compound	symmetry	case	theory	elastic strain energy [meV atom⁻¹]	uniaxial stress (tension positive) [GPa]
α-trisilicon tetranitride	P31c	-1.2% uniaxial strain along [0001]	PBE	1.918	-4.678
CdHgSe2	P3m1	+2.4% uniaxial strain along [1-100], other dimensions held	PBE	3.016	1.466